First-principles data

compound  symmetry  system  theory  remark  specific surface energy [J m-2]
Heusler TiFe2Sn(110) surface  Fm-3m, No. 225  4.2 Å film  GGA-PBEsol  doubtful  2.12
B20 iron monosilicide(001) surface  -  6.6 Å film  GGA-PBEsol  doubtful  2.76